Within MACE-MPA-0 (machine-learned potential), CrNi₆As [P4/mmm] is found to have a cell volume per atom of 11.4 A^3/atom.
Within PET-OMat-S (machine-learned potential), Sr₄CoAg₃ [R-3m] (remark: not the ground state; without LO-TO splitting) is found to have a maximum zone-center phonon frequency (no LO-TO splitting) of 125 1/cm.
PtF₄ [I4₁md] (under uniaxial strain of +1.5% in the [110] direction) was studied in HSE06, where its calculated minimum vertical band gap equals 3.393 eV.
Within LDA, Be₂HgSe₃ [Cc] is found to have a calculated minimum vertical band gap of 1.532 eV.
Within r2SCAN+D4, In₄SiS₃ [Fmmm] is found to have a cell volume per atom of 21.5 A^3/atom.
Within GAM, NbNi₄Co [F-43m] is found to have an E_f of -0.07 eV/atom.
Mn₂RuGaN [P4/mmm] was studied in HSE06, where its magnetic moment per atom equals 1.28 μB per atom.
Within r2SCAN, Hf₈Pd₄As₃P [Cm] is found to have a cell volume per atom of 18.3 A^3/atom.